Relaxed structures from a DFT study of the gas-phase ligand exchange Ru(CH3)F4 + Al(CH3)3 → Ru(CH3)2F3 + Al(CH3)2F

They can include metastable forms and fragments. Learned potentials proposed many of the starting structures.

A free molecule (2 C, 3 F, 6 H and 1 Ru atoms, quartet), relaxed in ωB97X-D3(BJ):
12
pbc="F F F"
Ru -0.758 0.424 -0.101
C -0.022 -1.313 -0.846
H 0.173 -2.003 -0.015
H 0.87 -1.094 -1.446
H -0.839 -1.689 -1.483
C 0.922 0.809 0.966
H 1.768 0.914 0.275
H 1.064 0.012 1.707
H 0.7 1.769 1.461
F -2.401 1.346 -0.319
F -0.032 1.331 -1.542
F -1.446 -0.506 1.343

A free molecule (2 C, 3 F, 6 H and 1 Ru atoms, doublet), relaxed in ωB97X-D3(BJ):
12
pbc="F F F"
Ru -0.415 0.445 0.164
C 1.036 -0.189 1.364
H 2.005 0.046 0.904
H 0.868 -1.249 1.597
H 0.859 0.444 2.25
C -0.594 -0.331 -1.628
H 0.28 -1.012 -1.502
H -1.519 -0.911 -1.727
H -0.391 0.41 -2.411
F 0.847 1.666 -0.592
F -1.466 -1.023 0.794
F -1.51 1.704 0.788

The products' complex (1 Al, 4 C, 4 F, 12 H and 1 Ru atoms, quartet), relaxed in ωB97X-D3(BJ):
22
pbc="F F F"
Ru -1.274 0.522 -0.164
C -2.038 1.774 -1.544
H -1.881 2.81 -1.207
H -1.504 1.599 -2.492
H -3.112 1.577 -1.671
F 0.062 -1.096 1.19
F 0.634 -0.508 -1.401
F 0.063 1.726 0.408
F -2.283 -0.932 -0.721
Al 1.212 -1.286 -0.024
C 2.774 0.214 0.669
H 3.503 0.216 -0.146
H 3.09 -0.193 1.634
H 1.939 0.936 0.642
C 2.353 -2.848 -0.129
H 1.735 -3.699 -0.465
H 3.169 -2.711 -0.854
H 2.786 -3.106 0.85
C -2.629 1.169 1.177
H -3.635 0.896 0.828
H -2.549 2.261 1.283
H -2.415 0.677 2.139

The reactants' complex (1 Al, 4 C, 4 F, 12 H and 1 Ru atoms, quartet), relaxed in ωB97X-D3(BJ):
22
pbc="F F F"
Ru 0.105 -1.89 0.471
C 0.072 -3.26 -0.99
H 1.096 -3.648 -1.068
H -0.618 -4.049 -0.66
H -0.262 -2.784 -1.923
F -1.7 -2.023 0.868
F -0.468 -0.347 -0.907
F 1.86 -1.32 0.146
F 0.624 -3.155 1.74
Al -0.496 1.134 -0.003
C -0.247 0.791 1.899
H -1.128 0.274 2.316
H 0.647 0.194 2.152
H -0.142 1.745 2.445
C -1.458 2.569 -0.887
H -1.307 2.563 -1.978
H -1.167 3.561 -0.505
H -2.54 2.45 -0.703
C 1.691 1.782 -0.582
H 2.041 0.767 -0.344
H 1.543 2.06 -1.63
H 1.851 2.585 0.144
